the gas-phase dissociative ionization e⁻ + Ti(OEt)2 → Ti(OEt)⁺ + OEt + 2 e⁻ was studied in r²SCAN-D4//ωB97X-D3(BJ) (remark: not checked against measurements; a structure keeps a stray imaginary mode), where its 0 K thermochemical threshold energy equals 10.76 eV.

the gas-phase dissociative ionization e⁻ + iPr-fmd → CH3CHNCHNCH(CH3)2⁺ + CH3 + 2 e⁻ (parent molecule: the neutral radical of the N,N'-diisopropylformamidinato ligand) was studied in PBE0-D3(BJ)//ωB97X-D3(BJ) (remark: not checked against measurements), where its 0 K thermochemical threshold energy equals 9.40 eV.

Within r²SCAN-D4//ωB97X-D3(BJ), the gas-phase dissociative ionization e⁻ + GaMe3(OMe2) → GaMe3 + Me2O⁺ + 2 e⁻ (remark: not checked against measurements) is found to have a 0 K thermochemical threshold energy of 10.00 eV.

Within B2GP-PLYP-D3(BJ)//ωB97X-D3(BJ), the process CrOF2(g) + e⁻ → CrF2(g) + O⁺(g) + 2e⁻ (remark: not checked against measurements; spin-contaminated) is found to have a 0 K thermochemical threshold energy of 18.28 eV.